Calculated properties

According to r²SCAN with half a core hole, an O atom (neighbours In at 2.06 Å (which has 6 O), In at 2.06 Å (5 O), In at 2.17 Å (6 O)) in amorphous In-Ga oxide (In:Ga = 3:1) (defect-free, quenched sample 8, 1 eV broadening, energy scale calibrated to ZnO's measured peak) (remark: such values missed their lab check; a learned potential made the glass) has an onset of the O K-edge absorption (where the cross-section reaches 0.25 Mb) of 531.27 eV, a centroid of the O K-edge absorption (over 528 to 548 eV) of 538.59 eV, a peak energy of the O K-edge absorption (1st of 2 peaks) of 533.4 eV and a peak energy of the O K-edge absorption (2nd of 2 peaks) of 539.5 eV.